Calculated properties

NbSi3C2Ge2 (space group P3m1) (at 15 GPa) was studied in GGA-PBE, where its calculated band gap equals 0.0 eV.